Formula & Space group & Case & Theory & Volume [Å³ per atom] \\
\hline
tetragonal AgCuZnSiTe$_4$ & I$\bar{4}$, tetragonal & - & PBEsol & 27 \\
hexagonal ZnTiO$_3$ & - & +2.4% biaxial strain in the (0001) plane & r2SCAN+D3(BJ)-ATM & 11 \\